With SevenNet-0+D3(BJ) (machine-learned potential), we obtain for Cd3PbS4 (#121) a ΔHf of -0.6 eV atom⁻¹.
With MACE-MPA-0 (machine-learned potential), we obtain for Zr5ScRu2Pt4 (I4mm) a ΔHf of -0.9 eV atom⁻¹.
Calculations on Ca2Au2CoNiP4 (C222) with PET-OMat-S (machine-learned potential) yield a ΔHf of -0.5 eV atom⁻¹.
Calculations on Al2Ga2As2PSb (#3) with r2SCAN+SOC yield a ΔHf of -0.4 eV atom⁻¹.
Calculations on SrPbHf2O6 (Imm2) with MACE-MPA-0 (machine-learned potential) yield a ΔHf of -3.1 eV atom⁻¹.
Calculations on VCa3O4 (#13) with r2SCAN meta-GGA yield a ΔHf of -2.9 eV atom⁻¹.
With r2SCAN meta-GGA, we obtain for Mg4Co2Fe (#139) (remark: doubtful: it relaxed to a cell whose proportions differ from the given one's by over 8%) a ΔHf of 0.3 eV atom⁻¹.
With HSE06 hybrid DFT, we obtain for VTa2Si6 (#21) (remark: doubtful: it includes the strain energy of another functional's geometry) a ΔHf of -0.5 eV atom⁻¹.
Calculations on Ba4MgZn (P4/mmm) with LAK (remark: doubtful: it includes the strain energy of another functional's geometry) yield a ΔHf of -0.1 eV atom⁻¹.
With PET-MAD-S 1.6 (machine-learned potential), we obtain for ZnSn2PbTe4 (#12) a ΔHf of -0.3 eV atom⁻¹.
With DFT (PBEsol), we obtain for Rb2AuF5 (P4/mmm) a ΔHf of -1.9 eV atom⁻¹.
Calculations on Mo2TaTi2 (#166) with r2SCAN meta-GGA yield a ΔHf of -0.1 eV atom⁻¹.
With r2SCAN meta-GGA, we obtain for Zn2SnRb2Te4 (#12) a ΔHf of -0.8 eV atom⁻¹.
Calculations on Zr2AgCu (P4mm) with HSE06 hybrid DFT yield a ΔHf of -0.1 eV atom⁻¹.
Calculations on Zn2HgMgTe4 (#160) with r2SCAN-L (remark: doubtful: it includes the strain energy of another functional's geometry) yield a ΔHf of -0.5 eV atom⁻¹.
With DFT-LDA, we obtain for SnCaTe2 (#166) a ΔHf of -1.0 eV atom⁻¹.
Calculations on YIrAl2 (Cmcm) with TM yield a ΔHf of -0.8 eV atom⁻¹.
Calculations on Ga2Pt4HfY (#187) with r2SCAN meta-GGA yield a ΔHf of -1.1 eV atom⁻¹.
With RPA@r2SCAN, we obtain for Nb2Pb (I4/mmm) a ΔHf of 0.0 eV atom⁻¹.
With DFT (PBEsol), we obtain for VLiSe3 (#8) a ΔHf of -0.6 eV atom⁻¹.
With r2SCAN meta-GGA, we obtain for Cs2AsNO6 (Pmm2) a ΔHf of -1.2 eV atom⁻¹.
With MACE-MPA-0+D3(BJ) (machine-learned potential), we obtain for Zn3HgMgS3Te2 (#8) a ΔHf of -0.6 eV atom⁻¹.
Calculations on Ta2Ge (#139) with SOGGA yield a ΔHf of -0.2 eV atom⁻¹.
Calculations on Ba2AuP (Fm-3m) with PET-OMat-S (machine-learned potential) yield a ΔHf of -0.9 eV atom⁻¹.